DFT results

1. 2H-Si0.5Ge0.5, (10-10) surface, d_slab = 13.6 Å, hydrogen termination: DFT (PBEsol) calculated E_gap 0.62 eV; vs experimental value: Si0.5Ge0.5 (alloy, amorphous): optical gap 1.43 eV (film, hydrogenated a-Si,Ge:H, about 50 at.% Ge, magnetron sputtered, Tauc plot)